Computed values

Q: What does PET-OMat-S (machine-learned potential) give for neutral antisite germanium on the silicon sublattice (next to 4 Ge) in trigonal Si4Ge3Sn (P3m1) (relative to the pure elements, supercell of 32 atoms)?
A: The formation energy is -0.08 eV.

Q: What does DFT (PBEsol) give for a neutral silicon vacancy (next to 4 Si) in hexagonal Si2GeSn (P-6m2) (relative to the pure elements, supercell of 32 atoms)?
A: The formation energy is 2.77 eV.

Task: estimate the DFT (PBE) result for neutral antisite arsenic on the gallium sublattice in orthorhombic GaAlAsSb (Pmm2) (relative to the pure elements, supercell of 32 atoms).
Answer: formation energy 1.35 eV

Task: estimate the SevenNet-0 (machine-learned potential) result for a neutral sulfur vacancy in wurtzite ZnS (Zn-rich limit, 36-atom supercell).
Answer: formation energy 2.44 eV

Q: What does MACE-MPA-0+D3(BJ) (machine-learned potential) give for a neutral Se vacancy (next to 2 S) in SeS (P2) (24-atom cell, Se-rich) (remark: doubtful: it relaxed to a cell whose proportions differ from the given one's by over 8%)?
A: The formation energy is 0.88 eV.

Q: What does r2SCAN meta-GGA give for a neutral nitrogen vacancy (site 1 of 2) in beta-Ge3N4 (N-rich limit, 28-atom supercell) (remark: doubtful: it includes the strain energy of another functional's geometry)?
A: The formation energy is 3.20 eV.

Q: What does r2SCAN meta-GGA give for neutral antisite aluminum on the silver sublattice in tetragonal RuNiAgAl2 (I4mm) (relative to the pure elements, supercell of 25 atoms) (remark: doubtful: it includes the strain energy of another functional's geometry)?
A: The formation energy is -1.88 eV.

Q: What does DFT-LDA give for a neutral W-on-Si antisite in tetragonal WSi2 (I4/mmm) (under -0.5% of biaxial strain in the (001) plane, 27-atom cell, W-rich) (remark: doubtful: it includes the strain energy of another functional's geometry)?
A: The formation energy is 3.40 eV.